DFT results

| Compound | Case | Theory | Remark | Result |
|---|---|---|---|---|
| [AuCl(H$_2$O)$_3$]²⁺(aq) ⇌ [AuCl(OH)(H$_2$O)$_2$]⁺(aq) + H⁺(aq) | - | ωB97M-V/SMD//B3LYP-D4 with 12 explicit outer waters plus a DLPNO-CCSD(T) correction found without them | the same calculation in ωB97M-V/SMD missed its lab check; the method's mean absolute error on like measurements is 1.9 log units | pKa (25 °C) -4.2 |
| the aqueous equilibrium [ZnCl(H2O)5]⁺ ⇌ [ZnCl(OH)(H2O)2] + 2 H2O + H⁺ | - | r2SCAN-D4/SMD//B3LYP-D4 with no outer waters and a literature proton hydration energy | the same calculation in ωB97M-V/SMD missed its lab check; the method's mean absolute error on like measurements is 4.0 log units | pKa (25 °C) 7.1 |
| ionization of HCO$_3$⁻ to its conjugate base CO$_3$²⁻ and H⁺ in aqueous solution | ligand, in any protonation state: carbonate | ωB97M-V/C-PCM//B3LYP-D4 with no outer waters and a literature proton hydration energy | the same calculation in ωB97M-V/SMD missed its lab check | pKa (25 °C) 25.2 |
| aqueous-phase deprotonation [Zn(NH$_3$)(H$_2$O)$_5$]²⁺ → [Zn(NH$_3$)(OH)(H$_2$O)$_3$]⁺ + H⁺ + H$_2$O | - | DLPNO-CCSD(T)/CBS//B3LYP-D4 plus ωB97M-V/SMD solvation with no outer waters and a literature proton hydration energy | the same calculation in ωB97M-V/SMD missed its lab check; the method's mean absolute error on like measurements is 4.4 log units | pKa (25 °C) 6.7 |
| dissociation of [Ni(C$_3$H$_3$O$_4$)(H$_2$O)$_4$]⁺ into [Ni(C$_3$H$_2$O$_4$)(H$_2$O)$_4$] and H⁺ in aqueous solution | ligand, in any protonation state: malonate | ωB97M-V/SMD//B3LYP-D4 with 12 explicit outer waters | this method missed its lab check; the method's mean absolute error on like measurements is 1.6 log units | pKa (25 °C) 3.3; Δ$_r$G° at 25 °C 18.6 kJ/mol |
| the aqueous equilibrium [Pt(OH)5(H2O)]⁻ ⇌ [Pt(OH)6]²⁻ + H⁺ | - | ωB97M-V/SMD//B3LYP-D4 with 12 explicit outer waters | this method missed its lab check; the method's mean absolute error on like measurements is 1.6 log units | pKa (25 °C) 6.9; Δ$_r$G° at 25 °C 39.2 kJ/mol |
| the aqueous equilibrium [RuO3(OH)(H2O)] ⇌ [RuO4]⁻ + H2O + H⁺ | - | r2SCAN-D4/SMD//B3LYP-D4 with no outer waters and a literature proton hydration energy | the same calculation in ωB97M-V/SMD missed its lab check; the method's mean absolute error on like measurements is 4.0 log units | pKa (25 °C) -4.4 |
| aqueous protolysis reaction [Sn(OH)(H$_2$O)$_5$]³⁺ ⇄ [Sn(OH)$_2$(H$_2$O)$_4$]²⁺ + H⁺ | - | ωB97M-V/SMD//B3LYP-D4 with no outer waters and a literature proton hydration energy | this method missed its lab check; the method's mean absolute error on like measurements is 4.1 log units | pKa (25 °C) -14.8; Δ$_r$G° at 25 °C -84.2 kJ/mol |